Simulation summary

- HfO2(-111) (monoclinic, hydroxylated, 2.3 terminal OH nm⁻² + 2.3 bridging OH nm⁻²), Hf atom (in Cl3Hf; bonded to 3 Cl, and to 3 O of the surface) of reacted HfCl4 (split into Cl3Hf (on Hf and O) and Cl (on Hf)), 0.76 nm⁻² coverage: PBEsol ΔSCF on r2SCAN+rVV10 geometries (remark: its lab check passed, but had no case like this; its calibration, in a metal, may not carry over; other products may be lower; less sure for a transition metal in a compound) Hf 4f7/2 core ionization energy (relative to the vacuum level of the surface with no adsorbate, calibrated using one experimental peak) 21.52 eV